{"compound": "ordered Ta₀.₅Nb₀.₅V₅", "space_group": "No. 12", "method": "MVS", "mean density of states in a window of roughly ±0.4 eV centred on EF [states/eV per atom]": 1.472}